Task: estimate the ωB97M-V/SMD//B3LYP-D4 with 12 explicit outer waters result for the ligand exchange reaction [Ni(NH₂OH)₂(H₂O)₄]²⁺ + NH₂OH → [Ni(NH₂OH)₃(H₂O)₃]²⁺ + H₂O in water (ligand, in any protonation state: hydroxylamine) (remark: this method missed its lab check; the method's mean absolute error on like measurements is 1.8 log units).
Answer: log stability constant (log₁₀ K) at 25 °C 3.5 and Δ_rG⦵(25 °C) -20.1 kJ/mol

Q: What does PBE0-D3(BJ)/SMD//B3LYP-D4 with no outer waters give for the reaction of [Ga(H₂O)₆]³⁺ with C₆H₅N₃ in water to yield [Ga(C₆H₅N₃)(H₂O)₅]³⁺ and H₂O (ligand, in any protonation state: benzotriazole) (remark: the same calculation in ωB97M-V/SMD missed its lab check; the method's mean absolute error on like measurements is 8.8 log units)?
A: The log stability constant (log₁₀ K) at 25 °C is 1.6.

Q: What does DLPNO-CCSD(T)/CBS//B3LYP-D4 plus ωB97M-V/SMD solvation with no outer waters give for ligand substitution in water ([Au(CH₄N₂S)(H₂O)]⁺ + CH₄N₂S ⇄ [Au(CH₄N₂S)₂]⁺ + H₂O) (ligand, in any protonation state: thiourea) (remark: the same calculation in ωB97M-V/SMD missed its lab check; the method's mean absolute error on like measurements is 9.5 log units)?
A: The log stability constant (log₁₀ K) at 25 °C is 14.0.

Task: estimate the ωB97M-V/C-PCM//B3LYP-D4 with no outer waters result for the ligand exchange reaction [Co(H₂O)₆]²⁺ + C₆H₅N₃ → [Co(C₆H₅N₃)(H₂O)₅]²⁺ + H₂O in water (ligand, in any protonation state: benzotriazole) (remark: the same calculation in ωB97M-V/SMD missed its lab check).
Answer: log stability constant (log₁₀ K) at 25 °C 0.9

Task: estimate the ωB97M-V/SMD//B3LYP-D4 with 12 explicit outer waters result for the ligand exchange reaction [Zn(C₂H₃N₃)(H₂O)₅]²⁺ + C₂H₃N₃ → [Zn(C₂H₃N₃)₂(H₂O)₄]²⁺ + H₂O in water (ligand, in any protonation state: 1,2,4-triazole) (remark: this method missed its lab check; the method's mean absolute error on like measurements is 1.8 log units).
Answer: log stability constant (log₁₀ K) at 25 °C -0.1 and Δ_rG⦵(25 °C) 0.4 kJ/mol

Task: estimate the PBE0-D3(BJ)/SMD//B3LYP-D4 with no outer waters result for C₆H₄NO₂⁻ binding to [Ga(H₂O)₆]³⁺ in water to give [Ga(C₆H₄NO₂)(H₂O)₄]²⁺ with release of 2 H₂O (ligand, in any protonation state: picolinate) (remark: the same calculation in ωB97M-V/SMD missed its lab check; the method's mean absolute error on like measurements is 8.8 log units).
Answer: log stability constant (log₁₀ K) at 25 °C 20.3

Task: estimate the r2SCAN-D4/SMD//B3LYP-D4 with 12 explicit outer waters result for the aqueous equilibrium [CdF2(H2O)4] + F⁻ ⇌ [CdF3(H2O)3]⁻ + H2O (remark: the same calculation in ωB97M-V/SMD missed its lab check; the method's mean absolute error on like measurements is 1.9 log units).
Answer: log stability constant (log₁₀ K) at 25 °C 2.5

Task: estimate the r2SCAN-D4/SMD//B3LYP-D4 with 12 explicit outer waters result for the ligand exchange reaction [Fe(H₂O)₆]²⁺ + NH₂OH → [Fe(NH₂OH)(H₂O)₅]²⁺ + H₂O in water (ligand, in any protonation state: hydroxylamine) (remark: the same calculation in ωB97M-V/SMD missed its lab check; the method's mean absolute error on like measurements is 1.9 log units).
Answer: log stability constant (log₁₀ K) at 25 °C 5.8

Q: What does PBE0-D3(BJ)/SMD//B3LYP-D4 with no outer waters give for the aqueous equilibrium [In(H2O)6]³⁺ + C6H5N3 ⇌ [In(C6H5N3)(H2O)5]³⁺ + H2O (ligand, in any protonation state: benzotriazole) (remark: the same calculation in ωB97M-V/SMD missed its lab check; the method's mean absolute error on like measurements is 8.8 log units)?
A: The log stability constant (log₁₀ K) at 25 °C is 1.2.

Q: What does ωB97M-V/C-PCM//B3LYP-D4 with no outer waters give for the complexation equilibrium [Zn(H₂O)₆]²⁺ + CH₂N₅⁻ ⇌ [Zn(CH₂N₅)(H₂O)₅]⁺ + H₂O in water (ligand, in any protonation state: 5-aminotetrazolate) (remark: the same calculation in ωB97M-V/SMD missed its lab check)?
A: The log stability constant (log₁₀ K) at 25 °C is 7.1.

Task: estimate the LC-ωPBE-D3(BJ)/SMD//B3LYP-D4 with no outer waters result for the ligand exchange reaction [Zn(H₂O)₆]²⁺ + C₅H₅N → [Zn(C₅H₅N)(H₂O)₅]²⁺ + H₂O in water (ligand, in any protonation state: pyridine) (remark: the same calculation in ωB97M-V/SMD missed its lab check; the method's mean absolute error on like measurements is 8.8 log units).
Answer: log stability constant (log₁₀ K) at 25 °C 3.0

Q: What does PBE0-D3(BJ)/SMD//B3LYP-D4 with no outer waters give for the aqueous equilibrium [InF5(H2O)]²⁻ + F⁻ ⇌ [InF6]³⁻ + H2O (remark: the same calculation in ωB97M-V/SMD missed its lab check; the method's mean absolute error on like measurements is 8.8 log units)?
A: The log stability constant (log₁₀ K) at 25 °C is 7.4.

Task: estimate the DLPNO-CCSD(T)/CBS//B3LYP-D4 plus ωB97M-V/SMD solvation with no outer waters result for the complexation equilibrium [Zn(H₂O)₆]²⁺ + CHO₂⁻ ⇌ [Zn(CHO₂)(H₂O)₅]⁺ + H₂O in water (ligand, in any protonation state: formate) (remark: the same calculation in ωB97M-V/SMD missed its lab check; the method's mean absolute error on like measurements is 9.5 log units).
Answer: log stability constant (log₁₀ K) at 25 °C 6.4

Q: What does LC-ωPBE-D3(BJ)/SMD//B3LYP-D4 with no outer waters give for the formation of [Cd(C₃H₄N₂)(H₂O)₅]²⁺ from [Cd(H₂O)₇]²⁺ and C₃H₄N₂ with release of 2 H₂O in aqueous solution (ligand, in any protonation state: imidazole) (remark: the same calculation in ωB97M-V/SMD missed its lab check; the method's mean absolute error on like measurements is 8.8 log units)?
A: The log stability constant (log₁₀ K) at 25 °C is 7.0.

Q: What does ωB97M-V/SMD//B3LYP-D4 with no outer waters give for the aqueous equilibrium [Ag(NH3)(H2O)3]⁺ + NH3 ⇌ [Ag(NH3)2]⁺ + 3 H2O (remark: this method missed its lab check; the method's mean absolute error on like measurements is 8.1 log units)?
A: The log stability constant (log₁₀ K) at 25 °C is 9.1 and the Δ_rG⦵(25 °C) is -51.8 kJ/mol.

Task: estimate the r2SCAN-D4/SMD//B3LYP-D4 with no outer waters result for [Fe(H₂O)₆]³⁺(aq) + C₄H₅NO₄²⁻(aq) ⇌ [Fe(C₄H₅NO₄)(H₂O)₃]⁺(aq) + 3 H₂O (ligand, in any protonation state: iminodiacetate) (remark: the same calculation in ωB97M-V/SMD missed its lab check; the method's mean absolute error on like measurements is 8.8 log units).
Answer: log stability constant (log₁₀ K) at 25 °C 36.9